{"formula": "monoclinic Mn₂As₂O₅", "sg": "C2, No. 5", "xc": "r²SCAN+U", "total magnetic moment per atom [μ_B/atom]": 0.00}
{"formula": "monoclinic RbCr₃As₃", "sg": "P2₁/m, No. 11", "xc": "r²SCAN+rVV10", "total magnetic moment per atom [μ_B/atom]": 0.34}
{"formula": "cubic RbTlCa₂F₆", "sg": "Fm3̄m, No. 225", "xc": "r²SCAN0", "total magnetic moment per atom [μ_B/atom]": 0.00}
{"formula": "triclinic BaReO₃Cl₃", "sg": "P1, No. 1", "xc": "r²SCAN", "total magnetic moment per atom [μ_B/atom]": 0.00}
{"formula": "KPbIO6", "sg": "P312", "xc": "r²SCAN+rVV10", "total magnetic moment per atom [μ_B/atom]": 0.00}
{"formula": "tetragonal KMn₂CuP₂", "sg": "I4/mmm, No. 139", "xc": "r²SCAN", "total magnetic moment per atom [μ_B/atom]": 0.00}
{"formula": "orthorhombic Mn₃Co₆Ge₂Si", "sg": "Immm, No. 71", "xc": "r²SCAN", "total magnetic moment per atom [μ_B/atom]": 1.25}
{"formula": "tetragonal MnFeAsO₆", "sg": "P4̄2₁m, No. 113", "xc": "r²SCAN+U", "total magnetic moment per atom [μ_B/atom]": 0.00}
{"formula": "hexagonal LiEuSb", "sg": "P6₃/mmc, No. 194", "xc": "r²SCAN+rVV10", "total magnetic moment per atom [μ_B/atom]": 2.33}
{"formula": "tetragonal CsLi₄F₅", "sg": "I4₁/amd, No. 141", "xc": "r²SCAN+rVV10", "total magnetic moment per atom [μ_B/atom]": 0.00}
{"formula": "cubic IrSbTe", "sg": "P2₁3, No. 198", "xc": "r²SCAN+D4", "total magnetic moment per atom [μ_B/atom]": 0.00}
{"formula": "Cs2KYF6", "sg": "Fm-3m", "xc": "PBE", "total magnetic moment per atom [μ_B/atom]": 0.00}